HfTeO5 (C2/c) | Boltzmann equation in r2SCAN | share of the lattice thermal conductivity that is tunnelling between modes at 300 K by the Boltzmann equation in r2SCAN 3.96 % | ratio of the best direction's lattice thermal conductivity to the worst's at 300 K by the Boltzmann equation in r2SCAN 2.48 | lattice thermal conductivity in its worst direction at 300 K by the Boltzmann equation in r2SCAN 8.08 W/(m K) | mean width of the phonons, as a share of their frequency, at 300 K by the Boltzmann equation in r2SCAN 1.54 % | mean lattice thermal conductivity in r2SCAN at 300 K 12.5 W/(m K)
LiZr2RhIrCuSn2 (R3m) | Boltzmann equation in r2SCAN+rVV10 | share of the lattice thermal conductivity that is tunnelling between modes at 300 K by the Boltzmann equation in r2SCAN 34.68 % | ratio of the best direction's lattice thermal conductivity to the worst's at 300 K by the Boltzmann equation in r2SCAN 1.25 | lattice thermal conductivity in its worst direction at 300 K by the Boltzmann equation in r2SCAN 0.92 W/(m K) | mean width of the phonons, as a share of their frequency, at 300 K by the Boltzmann equation in r2SCAN 5.02 % | mean lattice thermal conductivity at 300 K by the Boltzmann equation in r2SCAN 1.08 W/(m K)
BeTe (P42/mnm) | Boltzmann equation in r2SCAN | share of the lattice thermal conductivity that is tunnelling between modes at 300 K by the Boltzmann equation in r2SCAN 0.32 % | ratio of the best direction's lattice thermal conductivity to the worst's at 300 K by the Boltzmann equation in r2SCAN 1.75 | lattice thermal conductivity in its worst direction at 300 K by the Boltzmann equation in r2SCAN 21.20 W/(m K) | mean width of the phonons, as a share of their frequency, at 300 K by the Boltzmann equation in r2SCAN 0.52 % | mean lattice thermal conductivity in r2SCAN at 300 K 26.5 W/(m K)
Cs3VTe4 (Cmc21) | Boltzmann equation in r2SCAN+rVV10 | share of the lattice thermal conductivity that is tunnelling between modes at 300 K by the Boltzmann equation in r2SCAN 50.07 % | ratio of the best direction's lattice thermal conductivity to the worst's at 300 K by the Boltzmann equation in r2SCAN 1.24 | lattice thermal conductivity in its worst direction at 300 K by the Boltzmann equation in r2SCAN 0.19 W/(m K) | mean width of the phonons, as a share of their frequency, at 300 K by the Boltzmann equation in r2SCAN 7.28 % | mean lattice thermal conductivity in r2SCAN with dispersion forces at 300 K 0.21 W/(m K)
MoB2S4 (P-6m2) | Boltzmann equation in r2SCAN+rVV10 | share of the lattice thermal conductivity that is tunnelling between modes at 300 K by the Boltzmann equation in r2SCAN 0.00 % | mean width of the phonons, as a share of their frequency, in r2SCAN with dispersion forces at 300 K 0.2 % | mean lattice thermal conductivity at 300 K by the Boltzmann equation in r2SCAN 90.87 W/(m K)
CdIn2GeN4 (Pnma) | Boltzmann equation in r2SCAN | share of the lattice thermal conductivity that is tunnelling between modes at 300 K by the Boltzmann equation in r2SCAN 0.87 % | ratio of the best direction's lattice thermal conductivity to the worst's at 300 K by the Boltzmann equation in r2SCAN 1.29 | lattice thermal conductivity in its worst direction at 300 K by the Boltzmann equation in r2SCAN 19.79 W/(m K) | mean width of the phonons, as a share of their frequency, at 300 K by the Boltzmann equation in r2SCAN 0.61 % | mean lattice thermal conductivity in r2SCAN at 300 K 22.6 W/(m K)
CsAsO3 (P21/c) | Boltzmann equation in r2SCAN | share of the lattice thermal conductivity that is tunnelling between modes at 300 K by the Boltzmann equation in r2SCAN 19.00 % | ratio of the best direction's lattice thermal conductivity to the worst's at 300 K by the Boltzmann equation in r2SCAN 2.25 | lattice thermal conductivity in its worst direction at 300 K by the Boltzmann equation in r2SCAN 0.66 W/(m K) | mean width of the phonons, as a share of their frequency, at 300 K by the Boltzmann equation in r2SCAN 4.60 % | mean lattice thermal conductivity in r2SCAN at 300 K 1.01 W/(m K)
Cd4SeS3 (Pmn21) | Boltzmann equation in r2SCAN | share of the lattice thermal conductivity that is tunnelling between modes at 300 K by the Boltzmann equation in r2SCAN 1.71 % | ratio of the best direction's lattice thermal conductivity to the worst's at 300 K by the Boltzmann equation in r2SCAN 1.08 | lattice thermal conductivity in its worst direction at 300 K by the Boltzmann equation in r2SCAN 7.76 W/(m K) | mean width of the phonons, as a share of their frequency, at 300 K by the Boltzmann equation in r2SCAN 1.59 % | mean lattice thermal conductivity at 300 K by the Boltzmann equation in r2SCAN 7.96 W/(m K) | mean lattice thermal conductivity in r2SCAN at 300 K in grains of 50 nm 2.3 W/(m K)
Zr2Co2SnTe (zirconium cobalt tin telluride) (Pmc2_1) | Boltzmann equation in r2SCAN+rVV10 | share of the lattice thermal conductivity that is tunnelling between modes at 300 K by the Boltzmann equation in r2SCAN 3.89 % | mean width of the phonons, as a share of their frequency, at 300 K by the Boltzmann equation in r2SCAN 1.08 %
Na3Li3As2 (sodium lithium arsenide) (P2_1/m) | Boltzmann equation in r2SCAN | share of the lattice thermal conductivity that is tunnelling between modes at 300 K by the Boltzmann equation in r2SCAN 22.00 % | ratio of the best direction's lattice thermal conductivity to the worst's at 300 K by the Boltzmann equation in r2SCAN 1.46 | lattice thermal conductivity in its worst direction at 300 K by the Boltzmann equation in r2SCAN 1.16 W/(m K) | mean width of the phonons, as a share of their frequency, at 300 K by the Boltzmann equation in r2SCAN 4.40 % | mean lattice thermal conductivity in r2SCAN at 300 K 1.4 W/(m K)
parawollastonite (CaSiO3) (P2_1/c) | Boltzmann equation in r2SCAN | share of the lattice thermal conductivity that is tunnelling between modes at 300 K by the Boltzmann equation in r2SCAN 16.95 % | mean width of the phonons, as a share of their frequency, at 300 K by the Boltzmann equation in r2SCAN 1.98 %
Pt2IrTeSe5 (P2/m) | Boltzmann equation in r2SCAN | share of the lattice thermal conductivity that is tunnelling between modes at 300 K by the Boltzmann equation in r2SCAN 0.62 % | mean width of the phonons, as a share of their frequency, in r2SCAN at 300 K 0.3 %
Ba2LaAg5Se6 (barium lanthanum silver selenide) (C2/m) | Boltzmann equation in r2SCAN+rVV10 | share of the lattice thermal conductivity that is tunnelling between modes at 300 K by the Boltzmann equation in r2SCAN 30.98 % | ratio of the best direction's lattice thermal conductivity to the worst's at 300 K by the Boltzmann equation in r2SCAN 1.49 | lattice thermal conductivity in its worst direction at 300 K by the Boltzmann equation in r2SCAN 0.43 W/(m K) | mean width of the phonons, as a share of their frequency, at 300 K by the Boltzmann equation in r2SCAN 6.67 % | mean lattice thermal conductivity at 300 K by the Boltzmann equation in r2SCAN 0.57 W/(m K)
ZnGeTeO6 (P312) | Boltzmann equation in r2SCAN | share of the lattice thermal conductivity that is tunnelling between modes at 300 K by the Boltzmann equation in r2SCAN 10.36 % | ratio of the best direction's lattice thermal conductivity to the worst's at 300 K by the Boltzmann equation in r2SCAN 1.03 | lattice thermal conductivity in r2SCAN at 300 K in the worst direction 5.10 W/(m K) | mean width of the phonons, as a share of their frequency, at 300 K by the Boltzmann equation in r2SCAN 1.66 % | mean lattice thermal conductivity at 300 K by the Boltzmann equation in r2SCAN 5.18 W/(m K)
Lu2O2(O2) (C2/m) | Boltzmann equation in r2SCAN | share of the lattice thermal conductivity that is tunnelling between modes at 300 K by the Boltzmann equation in r2SCAN 0.75 % | ratio of the best direction's lattice thermal conductivity to the worst's at 300 K by the Boltzmann equation in r2SCAN 1.25 | lattice thermal conductivity in its worst direction at 300 K by the Boltzmann equation in r2SCAN 18.12 W/(m K) | mean width of the phonons, as a share of their frequency, at 300 K by the Boltzmann equation in r2SCAN 1.12 % | mean lattice thermal conductivity in r2SCAN at 300 K 20.8 W/(m K)
Zn2Si2AsP3 (C2) | Boltzmann equation in r2SCAN | share of the lattice thermal conductivity that is tunnelling between modes at 300 K by the Boltzmann equation in r2SCAN 0.35 % | ratio of the best direction's lattice thermal conductivity to the worst's at 300 K by the Boltzmann equation in r2SCAN 1.22 | lattice thermal conductivity in its worst direction at 300 K by the Boltzmann equation in r2SCAN 20.58 W/(m K) | mean width of the phonons, as a share of their frequency, at 300 K by the Boltzmann equation in r2SCAN 0.71 % | mean lattice thermal conductivity at 300 K by the Boltzmann equation in r2SCAN 23.13 W/(m K) | mean lattice thermal conductivity in r2SCAN at 300 K in grains of 20 nm 3 W/(m K)